Computed values

[DFT (r2SCAN)] w-AlN, diffusion of the P_N-V_N complex, path: the lowest for long-range travel within one plane, charge +1 (remark: a rival form or path lies close; not checked against measurements): ΔP_min, lowest principal value of the transition-state elastic dipole tensor less the orientational average of the ground-state one (P > 0 for expansion) = -1.9 eV, intermediate principal value of the saddle-point elastic dipole tensor relative to the orientation-averaged ground state (positive = expansive) = 1.1 eV, highest principal value of the activation elastic dipole tensor (saddle point minus orientation-averaged ground state, positive for expansion) = 18.4 eV
[hybrid DFT (HSE06)] alpha-Al2O3 [R-3c], In migration by the interstitial mechanism, path: the lowest for long-range travel, charge +3 (remark: not checked against measurements): ΔP_min, lowest principal value of the transition-state elastic dipole tensor less the orientational average of the ground-state one (P > 0 for expansion) = -11.8 eV, intermediate principal value of the saddle-point elastic dipole tensor relative to the orientation-averaged ground state (positive = expansive) = 0.7 eV, highest principal value of the activation elastic dipole tensor (saddle point minus orientation-averaged ground state, positive for expansion) = 40.3 eV
[DFT (r2SCAN)] rhombohedral AlLaO3 [#167], interstitial C (C_i) diffusion, path: the lowest for long-range travel within one plane, charge +4 (remark: rough, as the host's stress is far from linear; a rival form or path lies close; depends on the cell's size; not checked against measurements): ΔP_min, lowest principal value of the transition-state elastic dipole tensor less the orientational average of the ground-state one (P > 0 for expansion) = -10.4 eV, intermediate principal value of the saddle-point elastic dipole tensor relative to the orientation-averaged ground state (positive = expansive) = 1.9 eV, highest principal value of the activation elastic dipole tensor (saddle point minus orientation-averaged ground state, positive for expansion) = 23.4 eV
[DFT (r2SCAN)] wurtzite BeO [#186], interstitial F (F_i) diffusion, path: the lowest for long-range travel within one plane, charge -1 (remark: a rival form or path lies close; not checked against measurements): ΔP_min, lowest principal value of the transition-state elastic dipole tensor less the orientational average of the ground-state one (P > 0 for expansion) = -3.7 eV, intermediate principal value of the saddle-point elastic dipole tensor relative to the orientation-averaged ground state (positive = expansive) = -2.3 eV, highest principal value of the activation elastic dipole tensor (saddle point minus orientation-averaged ground state, positive for expansion) = 13.1 eV
[RPBE] body-centered cubic Mo, diffusion of the Ag_Mo-V_Mo complex, path: the lowest for long-range travel (remark: the same calculation in PBEsol missed its lab check): ΔP_min, lowest principal value of the transition-state elastic dipole tensor less the orientational average of the ground-state one (P > 0 for expansion) = -2.8 eV, intermediate principal value of the saddle-point elastic dipole tensor relative to the orientation-averaged ground state (positive = expansive) = 0.9 eV, highest principal value of the activation elastic dipole tensor (saddle point minus orientation-averaged ground state, positive for expansion) = 3.9 eV
[hybrid DFT (HSE06)] alpha-GaN, interstitial Sn (Sn_i) diffusion, path: the lowest for long-range travel within one plane, charge +2 (remark: a rival form or path lies close; not checked against measurements): ΔP_min, lowest principal value of the transition-state elastic dipole tensor less the orientational average of the ground-state one (P > 0 for expansion) = -10.7 eV, intermediate principal value of the saddle-point elastic dipole tensor relative to the orientation-averaged ground state (positive = expansive) = -0.1 eV, highest principal value of the activation elastic dipole tensor (saddle point minus orientation-averaged ground state, positive for expansion) = 8.8 eV
[hybrid DFT (HSE06)] zinc-blende SiGe [F-43m], Mn migration by the interstitial mechanism, an ordered alloy, path: the lowest for long-range travel, charge +1 (remark: not checked against measurements): ΔP_min, lowest principal value of the transition-state elastic dipole tensor less the orientational average of the ground-state one (P > 0 for expansion) = 0.6 eV, intermediate principal value of the saddle-point elastic dipole tensor relative to the orientation-averaged ground state (positive = expansive) = 1.9 eV, highest principal value of the activation elastic dipole tensor (saddle point minus orientation-averaged ground state, positive for expansion) = 6.7 eV
[DFT (r2SCAN)] beta-Ga2O3, diffusion of the N_O-V_O complex, path: the lowest for long-range travel along one line, charge -1 (remark: a rival form or path lies close; not checked against measurements): ΔP_min, lowest principal value of the transition-state elastic dipole tensor less the orientational average of the ground-state one (P > 0 for expansion) = -1.6 eV, intermediate principal value of the saddle-point elastic dipole tensor relative to the orientation-averaged ground state (positive = expansive) = 4.8 eV, highest principal value of the activation elastic dipole tensor (saddle point minus orientation-averaged ground state, positive for expansion) = 12.6 eV
[DFT-PBEsol] 3C-SiC, interstitial Co (Co_i) diffusion, path: the lowest for long-range travel, charge 0 (remark: not checked against measurements): ΔP_min, lowest principal value of the transition-state elastic dipole tensor less the orientational average of the ground-state one (P > 0 for expansion) = -4.6 eV, intermediate principal value of the saddle-point elastic dipole tensor relative to the orientation-averaged ground state (positive = expansive) = 11.3 eV, highest principal value of the activation elastic dipole tensor (saddle point minus orientation-averaged ground state, positive for expansion) = 11.4 eV
[hybrid DFT (HSE06)] ordered Hf0.5Zr0.5O2 [#7], interstitial F (F_i) diffusion, an ordered alloy, path: the lowest for long-range travel along one line, charge -1 (remark: a rival form or path lies close; not checked against measurements): ΔP_min, lowest principal value of the transition-state elastic dipole tensor less the orientational average of the ground-state one (P > 0 for expansion) = -10.8 eV, intermediate principal value of the saddle-point elastic dipole tensor relative to the orientation-averaged ground state (positive = expansive) = 0.5 eV, highest principal value of the activation elastic dipole tensor (saddle point minus orientation-averaged ground state, positive for expansion) = 10.2 eV
[DFT (r2SCAN)] α-quartz SiO2 [#154], interstitial Cu (Cu_i) diffusion, path: the lowest for long-range travel along one line, charge +1 (remark: not checked against measurements): ΔP_min, lowest principal value of the transition-state elastic dipole tensor less the orientational average of the ground-state one (P > 0 for expansion) = -1.4 eV, intermediate principal value of the saddle-point elastic dipole tensor relative to the orientation-averaged ground state (positive = expansive) = 0.2 eV, highest principal value of the activation elastic dipole tensor (saddle point minus orientation-averaged ground state, positive for expansion) = 1.9 eV
[DFT (r2SCAN)] diamond cubic Si, interstitial Al (Al_i) diffusion, path: the lowest for long-range travel, charge +1 (remark: a rival form or path lies close; this method missed its lab check): ΔP_min, lowest principal value of the transition-state elastic dipole tensor less the orientational average of the ground-state one (P > 0 for expansion) = -2.9 eV, intermediate principal value of the saddle-point elastic dipole tensor relative to the orientation-averaged ground state (positive = expansive) = -1.5 eV, highest principal value of the activation elastic dipole tensor (saddle point minus orientation-averaged ground state, positive for expansion) = 7.8 eV
[RPBE] bcc W, diffusion of the Ag_W-V_W complex, path: the lowest for long-range travel (remark: the same calculation in PBEsol missed its lab check): ΔP_min, lowest principal value of the transition-state elastic dipole tensor less the orientational average of the ground-state one (P > 0 for expansion) = -2.9 eV, intermediate principal value of the saddle-point elastic dipole tensor relative to the orientation-averaged ground state (positive = expansive) = 2.7 eV, highest principal value of the activation elastic dipole tensor (saddle point minus orientation-averaged ground state, positive for expansion) = 5.8 eV
[DFT-PBEsol] HfO2 [Pca21], Br migration by the interstitial mechanism, path: the lowest for long-range travel along one line, charge +1 (remark: a rival form or path lies close; not checked against measurements): ΔP_min, lowest principal value of the transition-state elastic dipole tensor less the orientational average of the ground-state one (P > 0 for expansion) = -14.2 eV, intermediate principal value of the saddle-point elastic dipole tensor relative to the orientation-averaged ground state (positive = expansive) = -4.1 eV, highest principal value of the activation elastic dipole tensor (saddle point minus orientation-averaged ground state, positive for expansion) = 11.2 eV
[DFT-PBEsol] rock-salt TaC [Fm-3m], O migration by the interstitial mechanism, path: the lowest for long-range travel (remark: not checked against measurements): ΔP_min, lowest principal value of the transition-state elastic dipole tensor less the orientational average of the ground-state one (P > 0 for expansion) = -3.9 eV, intermediate principal value of the saddle-point elastic dipole tensor relative to the orientation-averaged ground state (positive = expansive) = -0.3 eV, highest principal value of the activation elastic dipole tensor (saddle point minus orientation-averaged ground state, positive for expansion) = -0.3 eV
[hybrid DFT (HSE06)] ZnGaInO4 [#10], interstitial Ca (Ca_i) diffusion, with its cations ordered, path: the lowest for long-range travel along one line, charge +2 (remark: a rival form or path lies close; not checked against measurements): ΔP_min, lowest principal value of the transition-state elastic dipole tensor less the orientational average of the ground-state one (P > 0 for expansion) = -1.0 eV, intermediate principal value of the saddle-point elastic dipole tensor relative to the orientation-averaged ground state (positive = expansive) = 0.8 eV, highest principal value of the activation elastic dipole tensor (saddle point minus orientation-averaged ground state, positive for expansion) = 1.8 eV
[DFT-PBEsol] C [#227], interstitial B (B_i) diffusion, path: the lowest for long-range travel, charge -1 (remark: the same calculation in r2SCAN missed its lab check): ΔP_min, lowest principal value of the transition-state elastic dipole tensor less the orientational average of the ground-state one (P > 0 for expansion) = -29.1 eV, intermediate principal value of the saddle-point elastic dipole tensor relative to the orientation-averaged ground state (positive = expansive) = 5.5 eV, highest principal value of the activation elastic dipole tensor (saddle point minus orientation-averaged ground state, positive for expansion) = 17.8 eV
[RPBE] B1 TiC, interstitial F (F_i) diffusion, path: the lowest for long-range travel (remark: a rival form or path lies close; not checked against measurements): ΔP_min, lowest principal value of the transition-state elastic dipole tensor less the orientational average of the ground-state one (P > 0 for expansion) = -6.8 eV, intermediate principal value of the saddle-point elastic dipole tensor relative to the orientation-averaged ground state (positive = expansive) = 8.9 eV, highest principal value of the activation elastic dipole tensor (saddle point minus orientation-averaged ground state, positive for expansion) = 9.9 eV
[DFT (r2SCAN)] C-type Y2O3, interstitial As (As_i) diffusion, path: the lowest for long-range travel, charge -1 (remark: a rival form or path lies close; not checked against measurements): ΔP_min, lowest principal value of the transition-state elastic dipole tensor less the orientational average of the ground-state one (P > 0 for expansion) = -8.9 eV, intermediate principal value of the saddle-point elastic dipole tensor relative to the orientation-averaged ground state (positive = expansive) = -1.5 eV, highest principal value of the activation elastic dipole tensor (saddle point minus orientation-averaged ground state, positive for expansion) = 7.8 eV
[RPBE] bcc Ta, diffusion of the W_Ta-V_Ta complex, path: the lowest for long-range travel (remark: the same calculation in PBEsol missed its lab check): ΔP_min, lowest principal value of the transition-state elastic dipole tensor less the orientational average of the ground-state one (P > 0 for expansion) = 0.3 eV, intermediate principal value of the saddle-point elastic dipole tensor relative to the orientation-averaged ground state (positive = expansive) = 1.5 eV, highest principal value of the activation elastic dipole tensor (saddle point minus orientation-averaged ground state, positive for expansion) = 1.5 eV
[hybrid DFT (HSE06)] alpha-quartz GeO2 [P3121], N migration by the vacancy mechanism, path: the lowest for long-range travel, on O's site, paired with a vacancy of O, charge -1 (remark: a rival form or path lies close; depends on the cell's size; not checked against measurements): ΔP_min, lowest principal value of the transition-state elastic dipole tensor less the orientational average of the ground-state one (P > 0 for expansion) = -5.2 eV, intermediate principal value of the saddle-point elastic dipole tensor relative to the orientation-averaged ground state (positive = expansive) = 4.8 eV, highest principal value of the activation elastic dipole tensor (saddle point minus orientation-averaged ground state, positive for expansion) = 11.1 eV
[hybrid DFT (HSE06)] baddeleyite (ZrO2), interstitial Mn (Mn_i) diffusion, path: the lowest for long-range travel along one line, charge +3 (remark: a rival form or path lies close; the supercell may bias an open shell's anisotropy; not checked against measurements): ΔP_min, lowest principal value of the transition-state elastic dipole tensor less the orientational average of the ground-state one (P > 0 for expansion) = -1.0 eV, intermediate principal value of the saddle-point elastic dipole tensor relative to the orientation-averaged ground state (positive = expansive) = 10.1 eV, highest principal value of the activation elastic dipole tensor (saddle point minus orientation-averaged ground state, positive for expansion) = 20.1 eV
[DFT-PBEsol] CaF2-type CoSi2, diffusion of the Ta_Co-V_Co complex, path: the lowest for long-range travel (remark: not checked against measurements): ΔP_min, lowest principal value of the transition-state elastic dipole tensor less the orientational average of the ground-state one (P > 0 for expansion) = -3.3 eV, intermediate principal value of the saddle-point elastic dipole tensor relative to the orientation-averaged ground state (positive = expansive) = 8.2 eV, highest principal value of the activation elastic dipole tensor (saddle point minus orientation-averaged ground state, positive for expansion) = 14.1 eV
[DFT-PBEsol] Al [#225], interstitial F (F_i) diffusion, path: the lowest for long-range travel (remark: this method missed its lab check): ΔP_min, lowest principal value of the transition-state elastic dipole tensor less the orientational average of the ground-state one (P > 0 for expansion) = 0.8 eV, intermediate principal value of the saddle-point elastic dipole tensor relative to the orientation-averaged ground state (positive = expansive) = 2.3 eV, highest principal value of the activation elastic dipole tensor (saddle point minus orientation-averaged ground state, positive for expansion) = 2.6 eV